Simulation summary

amorphous SiO2 with 4.1 OH/nm², reaction O-H* + MoCl5 → O-MoCl4* + HCl at a full inhibitor layer of methanesulfonic acid (bound by MeSO3H + OH* → CH3SO3* + H2O; 3.4 per nm²), less one molecule per cell,, 1.45 nm² cell, gas at 10 Pa
functional: transition-state theory on optB88-vdW//r²SCAN+rVV10
remark: not checked against measurements; an unconfirmed saddle; one patch of a glass that a learned potential made; the slab has a lower form; with estimated vibrations
log10 of the rate constant of the reaction from the adsorbed state in s⁻¹ (400 °C): 0.5